Calculated properties

HSE gives YP5 (yttrium pentaphosphide) (P2_1/m) (-1.6% strain applied along the [010] axis) a longest Y–X distance (X = first-shell neighbor) of 3.034 Å and an average lateral strain of 0.400 %. GGA-PBEsol gives TlGa4AlP6 (P3m1) a C13 of 40.33 GPa, a C33 of 162.2 GPa, a C44 of 39.43 GPa, a Poisson's ratio (Hill) of 0.259, a vL (polycrystal) of 5.537 km/s and a transverse sound velocity vt of the polycrystalline aggregate of 3.156 km/s. PET-OMAD-S (machine-learned potential) predicts that BeSiBi2 (I-42d) has a ΔHf of 0.3 eV/atom. r²SCAN predicts that SrPbN2 (I-42d) has an electron effective mass m* of 0.23 mₑ. GGA-PBEsol gives TaLiSe2 (P-6m2) a volume of 18 Å³ per atom. r²SCAN gives AuCl (gold(I) chloride) (I4_1/amd) a volume of 26 Å³ per atom. GGA-PBEsol predicts that RbKSc2S4 (P-6m2) has a C13 of 28.06 GPa, a C33 of 100.3 GPa, a C44 of 31.46 GPa, a Poisson's ratio (Hill) of 0.242, a vL (polycrystal) of 5.537 km/s and a transverse sound velocity vt of the polycrystalline aggregate of 3.232 km/s. GGA-PBEsol gives Si4GeSn3 (Pmm2) (+1.6% biaxial strain in the (010) plane) (remark: without LO-TO splitting) a top zone-centre optical mode of 419 1/cm. TPSS predicts that Pt2VSe4Te2 (C2/m) has a net magnetization of 0.2 μB per atom. GW (G0W0@r2SCAN) gives Ca2AuN (R3m) (on the lattice of Sr2AuN) a calculated minimum direct band gap of 1.111 eV. r2SCAN+D3(BJ)-ATM predicts that CuAuCs4As2 (C2/m) (remark: doubtful) has an ε(0) of 12. PET-OMat-S (machine-learned potential) predicts that AuKCsP (P2_1/m) has a ΔHf of -0.5 eV/atom.